Simulation summary

Ca2ZnN2 in I4/mmm, -1.2% uniaxial strain along [110] by PET-MAD-S 1.6 (machine-learned potential) → E(ε) − E(0) 1.038 meV atom⁻¹, uniaxial tensile stress (negative in compression) -1.760 GPa
LiBiTi2O6 in Pmm2, -1.2% uniaxial strain along [100] by SevenNet-0 (machine-learned potential) → E(ε) − E(0) 0.551 meV atom⁻¹, uniaxial tensile stress (negative in compression) -1.067 GPa
ordered Ba0.5Sr0.5TiO3 in P4/mmm, +2.4% biaxial strain in the (100) plane, other dimensions held by revPBE → E(ε) − E(0) 16.01 meV atom⁻¹, average in-plane stress (tensile positive) 7.856 GPa
ordered CoGe0.25Si0.75 in R3, -1% uniaxial strain along [11-20] by GFN1-xTB (tight binding) → E(ε) − E(0) 0.716 meV atom⁻¹, uniaxial tensile stress (negative in compression) -2.022 GPa
LuSi2NbO8 in I-4m2, +2.4% biaxial strain in the (100) plane by PBE → E(ε) − E(0) 18.25 meV atom⁻¹, average in-plane stress (tensile positive) 10.38 GPa
CuAu-I Ga0.5Al0.5As, +2% uniaxial strain along [001], other dimensions held by PBE+D3(BJ) → E(ε) − E(0) 3.036 meV atom⁻¹, uniaxial tensile stress (negative in compression) 2.097 GPa
Ta2O5 in Cmmm, -2% uniaxial strain along [010] by PET-OMAD-S (machine-learned potential) → E(ε) − E(0) 4.378 meV atom⁻¹, uniaxial tensile stress (negative in compression) -5.151 GPa
In4NPAs2 in Cm, +1.6% biaxial strain in the (001) plane by LDA → E(ε) − E(0) 3.627 meV atom⁻¹, average in-plane stress (tensile positive) 1.519 GPa